First-principles data

| compound | space group | case | experiment | functional | remark | result |
|---|---|---|---|---|---|---|
| Sr2La2O5 | C2/c, monoclinic | temperature: 600, bands: hse06, carriers: electrons, doping: 19 | - | phonons at Γ and the response to a field (r2SCAN) | - | static permittivity, as AMSET was given it 23.5; polar phonon's effective energy 56 meV |
| Pd13Zn3 | Amm2 | - | - | r2SCAN | - | bulk modulus 174 GPa |
| Cu3TaTe4 | P-43m, cubic | - | - | r2SCAN's bands fitted to HSE06's (with spin-orbit coupling) | - | band gap of the bands used, in HSE06 with spin-orbit coupling 1.58 eV |
| FeTiO3 | Cc | - | FeTiO3 (ilmenite, R-3): formation enthalpy -1232 kJ/mol (298 K) | r2SCAN+U | - | formation energy -2.57 eV/atom |
| Cu2Sn | P63/mmc | (10-12) surface | - | r2SCAN+rVV10 | perhaps lowered by a distortion | surface energy 0.26 J/m2 |
| KSb2Se4 | P-1, triclinic | - | - | perturbation theory (r2SCAN) | - | electronic permittivity, as AMSET was given it 9.7 |
| double perovskite Ba2MnWO6 | Fm-3m | - | - | r2SCAN+U | - | volume 13.9 Å³/atom |
| CaLaFeSbO6 | P21, monoclinic | - | - | r2SCAN+U, with HSE06's ε∞ | - | static dielectric constant 17.5 |
| Cu2MgGeSe4 | I-42m, tetragonal | - | - | a fit to the RPA's screening (on r2SCAN's bands) | - | inverse range of the screening 1.19 Å⁻¹ |
| BaAs8 | P-1, triclinic | - | - | HSE06 | - | calculated least direct gap 1.35 eV |
| Y3P2Se | P-3m1, trigonal | - | - | r2SCAN | - | resistivity at 300 K of a square wire 8 nm wide in r2SCAN, with any correction for spin-orbit coupling 38.5 μΩ cm; Drude lifetime of the electrons at 300 K in r2SCAN, with any correction for spin-orbit coupling 21.6 fs; phonon-limited resistivity at 77 K by Ziman's formula in r2SCAN, with any correction for spin-orbit coupling 1.96 μΩ cm; plasma energy in r2SCAN, with any correction for spin-orbit coupling 3.77 eV; rise of the phonon-limited resistivity with temperature at 300 K 0.381 % per K; ratio of the highest to the lowest resistivity by direction in r2SCAN, with any correction for spin-orbit coupling 2.34 |
| Ba2TiOF6 | Cc, monoclinic | - | - | r2SCAN+U+rVV10 | - | calculated least direct gap 4.51 eV |